Simulation summary

Task: estimate the r2SCAN result for Sc3AuIn2 [P4/mmm].
Answer: nearest neighbours (Sc–Au) 2.91 Å and nearest neighbours (Sc–In) 3.11 Å

Task: estimate the r²SCAN+U result for CaTiVP3O12 [Cc].
Answer: nearest neighbours (P–O) 1.50 Å, nearest neighbours (Ti–O) 1.89 Å, nearest neighbours (V–O) 1.93 Å and nearest neighbours (Ca–O) 2.35 Å

Q: What does r²SCAN+rVV10 give for YbCmTe3 [Cmcm]?
A: The nearest neighbours (Yb–Te) is 2.96 Å and the nearest neighbours (Cm–Te) is 3.10 Å.

Q: What does r2SCAN give for Ni2LaCaAs2 [P-3m1]?
A: The nearest neighbours (Ni–As) is 2.35 Å, the nearest neighbours (Ca–As) is 3.10 Å and the nearest neighbours (La–Ni) is 3.13 Å.

Task: estimate the r2SCAN result for InCu5Ca12 [Immm].
Answer: nearest neighbours (Cu–Cu) 2.43 Å, nearest neighbours (Ca–Cu) 2.98 Å and nearest neighbours (Ca–In) 3.48 Å

Task: estimate the r2SCAN result for AuAg3Ba4 [Pm].
Answer: nearest neighbours (Ag–Ag) 2.94 Å, nearest neighbours (Ag–Au) 3.03 Å, nearest neighbours (Ba–Ag) 3.42 Å and nearest neighbours (Ba–Au) 3.44 Å

Q: What does r2SCAN give for AuV3 [Cmmm]?
A: The nearest neighbours (V–V) is 2.55 Å and the nearest neighbours (Au–Au) is 2.68 Å.

Task: estimate the r²SCAN+U result for CoMnAsO6 [C2/c].
Answer: nearest neighbours (As–O) 1.82 Å, nearest neighbours (Mn–O) 1.87 Å and nearest neighbours (Co–O) 2.00 Å

Q: What does r²SCAN+U give for BaCo(SeO3)2 [C2/c]?
A: The nearest neighbours (Se–O) is 1.67 Å, the nearest neighbours (Co–O) is 1.98 Å and the nearest neighbours (Ba–O) is 2.73 Å.

Q: What does r2SCAN give for PtNiZr [Cmcm]?
A: The nearest neighbours (Ni–Pt) is 2.61 Å and the nearest neighbours (Zr–Ni) is 2.61 Å.

Task: estimate the r²SCAN+rVV10 result for GaKRb2Cl6 [P-3m1].
Answer: nearest neighbours (Ga–Cl) 2.39 Å, nearest neighbours (K–Cl) 3.05 Å and nearest neighbours (Rb–Cl) 3.29 Å

Task: estimate the r²SCAN+U result for NpInSr2O6 [P2_1/c].
Answer: nearest neighbours (Np–O) 2.12 Å, nearest neighbours (In–O) 2.16 Å and nearest neighbours (Sr–O) 2.51 Å